Simulation summary

r²SCAN shifted to the HSE06 gap gives InGaAl2S6 (No. 15) a calculated onset above band gap of 0.34 eV, an onset of direct absorption at 10 per μm of 3.99 eV, a direct absorption at 589 nm of 0.00 per μm and an efficiency of an ideal solar cell 0.5 μm thick by direct absorption of 6.7 %.

DFT-HSE06 gives Sr5RhCl5 (No. 12) a calculated least direct gap of 0.55 eV.